Computed values

* clean W(110), trichloro(cyclopentadienyl)hafnium adsorbed on a full inhibitor layer of acetic acid (bound by AcOH → C2H3O2* + ½ H2; 7.4 per nm²), cell footprint 1.48 nm²: optB88-vdW//r²SCAN+rVV10 (remark: not checked against measurements) molecular adsorption energy (negative if bound) -0.69 eV
* HfO₂/SiO₂ (both amorphous) between (001)-oriented TiN electrodes with O added at an areal density of 1.7 nm⁻², O atom (bonded to 1 Ti at 2.06 Å, 2 Hf at 2.14 to 2.21 Å and 1 La at 2.48 Å; bonded to the added La; 2.1 Å into the amorphous HfO2 from the electrode's outer plane) at La on Hf's site (2.9 Å into the amorphous HfO2 from the electrode's outer plane) in a stack: r²SCAN ΔSCF (remark: atoms' shifts narrowly missed their lab check; one small model of the interface; includes a wider rearrangement of the stack; the oxide's binding energies are probably too high) core-level O 1s binding energy (from the Fermi level, calibrated to one measured line) 530.71 eV
* amorphous Al2O3 with 7.2 OH per nm², surface Al atom (bonded to 4 O, and to N of the adsorbate; 1.5 Å below the adsorbate-free surface's top heavy atom) beside intact adsorbed NH, coverage 0.90 per nm²: PBEsol ΔSCF on r²SCAN+rVV10 geometries (remark: one small patch, and a learned potential made the glass; the surface is metastable, as it has a lower form; its calibration, in a metal, may not carry over; at best metastable, as a reacted form is lower; a bond of the surface opens) core-level Al 2p3/2 binding energy (from the vacuum level of the adsorbate-free surface, calibrated to one measured line) 79.65 eV
* gaseous Si2HCl5, name: pentachlorodisilane: ωB97X-D3(BJ) Hirshfeld charge on each Cl atom -0.09 e, Hirshfeld charge on the SiH group 0.20 e, Hirshfeld charge on the Si atom that bears no H 0.25 e
* Ga-substituted 4H-SiC (P63mc, dopant concentration 3.8×10²⁰ cm⁻³, 0.781% of Si positions), periodic array of neutral dopants, site beside 4 C (hexagonal), at the undoped r2SCAN lattice, site symmetry 3m: DFT (r2SCAN) (remark: not checked against measurements; another form is close in energy, and other methods may prefer it) change from spin-orbit coupling in the Fermi level's depth in the band (undoped host with as many holes in rigid bands) 0.004 eV
* clean (001)-oriented C54 TiSi₂ surface, N atom (bonded to 2 C and Si) of intact adsorbed SiMe2(NMe2)2, areal coverage of 0.64 per square nanometer: PBEsol ΔSCF on r²SCAN+rVV10 geometries (remark: not checked against measurements; the thin slab distorts; the surface is metastable, as it has a lower form; the hole is probably overscreened in this small cell) core-level N 1s binding-energy shift (relative to N bonded to 2 C and Si in gaseous SiMe2(NMe2)2, after adding the adsorbate-free surface's work function) -0.37 eV
* the reaction Ru(dmpd)2(g) + 28 N2O(g) → Ru(s) + 14 CO2(g) + 11 H2(g) + 28 N2(g), dmpd: 2,4-dimethylpentadienyl: rev-vdW-DF2 (remark: this method missed its lab check, putting depositions too far uphill) electronic reaction energy -61.93 eV, reaction free energy with each gas at 1 bar (200 °C) -81.10 eV, reaction free energy with each gas at 1 bar (300 °C) -84.42 eV, reaction free energy with each gas at 1 bar (400 °C) -87.82 eV
* clean (-111) face of HfO₂ in the monoclinic phase, O atom (in HO2; bonded to H and O, and to Hf of the surface) of reacted H2O2 (split into HO2 (on Hf) and H (on O)), areal coverage of 0.76 per square nanometer: r²SCAN ΔSCF on r²SCAN+rVV10 geometries (remark: not checked against measurements; other products may be lower) initial-state part of the O 1s shift (relative to O bonded to H and O in gaseous H2O2) 0.83 eV
* β-Si₃N₄(0001) with surface densities of 6.0 nm⁻² for NH₂ and 6.0 nm⁻² for NH, band of the Si-C stretch of CH2 bonded to C and Si (mixed with the skeletal bend at Si bonded to C, two Cl and N; 2 modes per cell) at the reacting site after the step N-H* + Si(nPr)Cl3 → N-Si(nPr)Cl2* + HCl, cell covering 1.5 square nanometres: r²SCAN+rVV10 (remark: such values missed their lab check in r2SCAN+rVV10; the product may have lower forms) harmonic wavenumber of the band's lowest mode 736 cm-1, harmonic wavenumber of the band's highest mode 767 cm-1
* cleavage of the Si–O bond by aqueous H₂PO₄⁻ in the Si(OSiH₃)₂(OH)-OSiH₃ cluster model of SiO₂, 3 additional explicit H₂O, etchant at 1 mol L⁻¹, associative reaction path: PBE0-D3(BJ)/SMD//B3LYP-D4 (remark: this method missed its lab check) Gibbs energy of the reactant complex relative to the separated reactants (25 °C) 6.8 kJ/mol, Gibbs energy of the first transition state relative to the separated reactants (Si-O forms, 25 °C) 48.9 kJ/mol, Gibbs energy of the intermediate relative to the separated reactants (adduct, 25 °C) 34.8 kJ/mol, Gibbs energy of the second transition state relative to the separated reactants (Si-O breaks and H transfer, 25 °C) 55.9 kJ/mol, Gibbs energy of the product complex relative to the separated reactants (25 °C) 16.5 kJ/mol
* In on Ta's site in amorphous TaN, mean over sites: DFT (r2SCAN) (remark: a learned potential made the glass) Bader charge of In 0.98 e, Bader volume of In 14.4 Å³, magnetic moment of In 0.0 μB, distance from In to its nearest atom 2.16 Å
* ferroelectric orthorhombic ZrO₂, point defect Ga_Zr: hybrid DFT (HSE06) (remark: this charge state isn't settled) distance from the Ga atom to its nearest neighbour, O (charge +1) 1.86 Å, displacement of the Ga atom from the lattice site (charge +1) 0.40 Å, distance from the Ga atom to its nearest neighbour, O (charge -1) 1.95 Å, displacement of the Ga atom from the lattice site (charge -1) 0.20 Å, distance from the Ga atom to its nearest neighbour, O (charge -3) 2.15 Å, displacement of the Ga atom from the lattice site (charge -3) 0.16 Å